AlGaNi (F4̄3m, no. 216)
functional: DFT-r2SCAN
width of the photon-energy range with indefinite permittivity: 0.00 eV
chroma √(a*² + b*²): 16
lightness index L*: 76
CIELAB red–green component: 12
CIE b*: 12
lowest plasma energy ħω_p over all polarisations: 8.31 eV

PdY₂Ge₃ (P6/mmm, no. 191)
functional: DFT-r2SCAN
width of the photon-energy range with indefinite permittivity: 0.00 eV
chroma √(a*² + b*²): 3
lightness index L*: 77
CIELAB red–green component: 0.00
CIE b*: 3
lowest plasma energy ħω_p over all polarisations: 3.27 eV

FeMoP₂ (P6₃/mmc, no. 194)
functional: DFT-r2SCAN
width of the photon-energy range with indefinite permittivity: 0.00 eV
chroma √(a*² + b*²): 4
lightness index L*: 72
CIELAB red–green component: 3
CIE b*: -3
lowest plasma energy ħω_p over all polarisations: 2.03 eV

IrPd₃KTe₅ (R3m, no. 160)
functional: r²SCAN+rVV10
width of the photon-energy range with indefinite permittivity: 0.00 eV
chroma √(a*² + b*²): 17
lightness index L*: 80
CIELAB red–green component: 1
CIE b*: 17
lowest plasma energy ħω_p over all polarisations: 1.02 eV

Ta₄TiC₅ (I4/m, no. 87)
functional: DFT-r2SCAN
width of the photon-energy range with indefinite permittivity: 0.00 eV
chroma √(a*² + b*²): 17
lightness index L*: 70
CIELAB red–green component: 9
CIE b*: 15
lowest plasma energy ħω_p over all polarisations: 6.98 eV

1T-niobium(IV) telluride
functional: r²SCAN+rVV10
width of the photon-energy range with indefinite permittivity: 0.00 eV
chroma √(a*² + b*²): 5
lightness index L*: 66
CIELAB red–green component: 5
CIE b*: 2
lowest plasma energy ħω_p over all polarisations: 1.40 eV

B2 FeTi
functional: DFT-r2SCAN
width of the photon-energy range with indefinite permittivity: 0.00 eV
chroma √(a*² + b*²): 1
lightness index L*: 81
CIELAB red–green component: 1
CIE b*: -1
lowest plasma energy ħω_p over all polarisations: 3.72 eV

Zr₃ScS₆ (C2/m, no. 12)
functional: DFT-r2SCAN
width of the photon-energy range with indefinite permittivity: 0.38 eV
chroma √(a*² + b*²): 13
lightness index L*: 50
CIELAB red–green component: 3
CIE b*: -13
lowest plasma energy ħω_p over all polarisations: 3.02 eV

CrB-type scandium monosilicide
functional: DFT-r2SCAN
width of the photon-energy range with indefinite permittivity: 0.42 eV
chroma √(a*² + b*²): 4
lightness index L*: 71
CIELAB red–green component: 0.00
CIE b*: -4
lowest plasma energy ħω_p over all polarisations: 2.37 eV

VZrP (Pnma, no. 62)
functional: DFT-r2SCAN
width of the photon-energy range with indefinite permittivity: 0.00 eV
chroma √(a*² + b*²): 3
lightness index L*: 77
CIELAB red–green component: 2
CIE b*: 2
lowest plasma energy ħω_p over all polarisations: 2.62 eV

IrTh₂C₂ (I4/mmm, no. 139)
functional: DFT-r2SCAN
width of the photon-energy range with indefinite permittivity: 0.00 eV
chroma √(a*² + b*²): 5
lightness index L*: 74
CIELAB red–green component: 2
CIE b*: 5
lowest plasma energy ħω_p over all polarisations: 2.80 eV

Ga₂CuMg (Cmcm, no. 63)
functional: DFT-r2SCAN
width of the photon-energy range with indefinite permittivity: 0.00 eV
chroma √(a*² + b*²): 4
lightness index L*: 85
CIELAB red–green component: -1
CIE b*: -4
lowest plasma energy ħω_p over all polarisations: 5.81 eV

Pt3CuAs8 (R-3)
functional: DFT-r2SCAN
width of the photon-energy range with indefinite permittivity: 0.00 eV
chroma √(a*² + b*²): 2
lightness index L*: 77
CIELAB red–green component: 1
CIE b*: -2
lowest plasma energy ħω_p over all polarisations: 2.68 eV

Lu₂Te (R3̄m, no. 166)
functional: r²SCAN+rVV10
width of the photon-energy range with indefinite permittivity: 0.00 eV
chroma √(a*² + b*²): 9
lightness index L*: 69
CIELAB red–green component: 5
CIE b*: 8
lowest plasma energy ħω_p over all polarisations: 3.08 eV

K2Na6Ni3Ga4 (P-3m1)
functional: r²SCAN+rVV10
width of the photon-energy range with indefinite permittivity: 0.00 eV
chroma √(a*² + b*²): 13
lightness index L*: 85
CIELAB red–green component: 2
CIE b*: 13
lowest plasma energy ħω_p over all polarisations: 1.90 eV

Sn₂InSr (I4/mcm, no. 140)
functional: r²SCAN+rVV10
width of the photon-energy range with indefinite permittivity: 0.00 eV
chroma √(a*² + b*²): 1
lightness index L*: 86
CIELAB red–green component: 1
CIE b*: 1
lowest plasma energy ħω_p over all polarisations: 3.31 eV